Crystal, Space group, Case, Theory, Result, lab value
Cu2ICl, P-3m1, -, "r2SCAN+rVV10, averaged at 300 K", average hole effective mass 1.26 mₑ, -
Na2SrSe2, P-3m1, -, r2SCAN+rVV10, mean atomic volume 27.3 Å^3/atom, -
PdAs, Fm-3m, -, "r2SCAN, from the optical spectrum", free-carrier plasma frequency ωp 9.02 eV, -
RbW4S8, P-1, -, r2SCAN+rVV10, "majority-minus-minority spin polarisation of the current 0.0 %; vF (rms) 4.45 10⁵ m/s; minimum plasma frequency over all directions 0.09 eV; resistivity scaling figure of merit ρ0 × λ 89.1 10⁻¹⁶ Ω m²; ρλ figure of merit along the optimum axis 30.5 10⁻¹⁶ Ω m²; ωp,max 2.71 eV", -
HoTiB4, P6/mmm, -, r2SCAN meta-GGA, mean atomic volume 10.1 Å^3/atom, -
Heusler Pd2ZrIn, -, -, "r2SCAN, from the optical spectrum", free-carrier plasma frequency ωp 4.37 eV, -
In2ZrSi3O9, P63/m, -, r2SCAN meta-GGA, electron effective mass 1.05 mₑ, -
SnO2, C2/m, temperature: 300, r2SCAN meta-GGA, "4ph scattering rate Γ_4ph normalised by the total rate for heat-carrying modes at room temperature (BTE with r2SCAN force constants) 4 %; phonon mean free path at 50% cumulative lattice thermal conductivity at room temperature (BTE, r2SCAN) 95.3 nm", -
Lu2RuHg, P4/mmm, -, r2SCAN meta-GGA, density 12.88 g/cm³; decomposition energy (negative if stable) -38 meV/atom; cohesive energy 4.43 eV atom⁻¹; DOS(EF) 0.51 per eV per atom, -
MoCdZn8, P-3m1, -, r2SCAN meta-GGA, density 8.14 g/cm³; cohesive energy 1.80 eV atom⁻¹; DOS(EF) 0.252 per eV per atom, -
BaCoTi2O6, Pmmm, -, r2SCAN+U, largest site-resolved magnetic moment 2.50 μ_B; volume magnetization μ0M 0.00 T; energy gain of the FM state over the most stable alternative spin configuration -61 meV per magnetic atom, -
Lu4PbC2Sb, Pmma, -, "r2SCAN+rVV10, from the Fermi surface", average plasma frequency ωp 4.01 eV, -
Sc2TcAl, Fm-3m, -, r2SCAN meta-GGA, magnetic moment 0.00 μB per atom, -
Zr2CoAs2, P63/mmc, -, r2SCAN meta-GGA, mean atomic volume 17.4 Å^3/atom, -
LaB6, Pm-3m, -, r2SCAN meta-GGA, "ħω_p (r²SCAN) 5.54 eV; 300 K resistivity of 8-nm-wide square nanowires calculated with the r²SCAN functional 29.8 μΩ-cm; electrical resistivity due to phonon scattering at 77 K, calculated with Ziman's formula and the r2SCAN functional 0.99 μΩ-cm; temperature coefficient of the phonon-limited resistivity at room temperature in r2SCAN 0.45 % per K; r2SCAN Drude scattering time τ at room temperature 22.5 fs; ratio of the largest to the smallest principal resistivity calculated with r2SCAN 1", "plasma energy 4.3 eV (single crystal, conduction electrons, interband contribution separated, reflectivity)"
MgIr4Al3, P4/mmm, no spin, r2SCAN meta-GGA, density 13.22 g/cm³; DOS(EF) 0.137 per eV per atom, -
ScRuSb, Pnma, -, r2SCAN+rVV10, mean atomic volume 18.9 Å^3/atom, -
DyPdGa2, Cmcm, -, "r2SCAN, Reuss's bound at 300 K", r2SCAN Reuss-averaged bulk modulus at room temperature 102.7 GPa, -
WC-type MoP, -, -, r2SCAN meta-GGA, "electron-phonon resistivity at room temperature along the direction of highest conductivity 9.09 μΩ-cm; ratio of the largest to the smallest principal resistivity 1.38; electrical resistivity due to phonon scattering at 77 K, calculated with Ziman's formula and the r2SCAN functional 0.96 μΩ-cm; temperature coefficient of the phonon-limited resistivity at room temperature in r2SCAN 0.41 % per K; r2SCAN Drude scattering time τ at room temperature 14.5 fs; ħω_p (r²SCAN) 5.51 eV", -
PbGeTeO6, P312, -, r2SCAN meta-GGA, density 6.77 g/cm³; decomposition energy (negative if stable) -36 meV/atom; cohesive energy 4.33 eV atom⁻¹, -
Mg2PdIn2, P4/mmm, -, r2SCAN meta-GGA, mean atomic volume 20.5 Å^3/atom, -
NaTl2BiF6, Fm-3m, -, r2SCAN meta-GGA, mean atomic volume 17.9 Å^3/atom, -
Cs5TaCu2P4, P21/c, -, r2SCAN meta-GGA, density 4.47 g/cm³; cohesive energy 3.23 eV atom⁻¹, -
ZnHfN2, P3m1, -, HSE06 hybrid DFT, theoretical band gap 3.36 eV, -